When the neutral silicon vacancy (next to 4 Si, 1 Ti and 3 V) in VTiSi4 (C2/m) (36-atom cell, from the pure elements) is calculated with LDA (remark: doubtful: it includes the strain energy of another functional's geometry), the formation energy is 0.55 eV.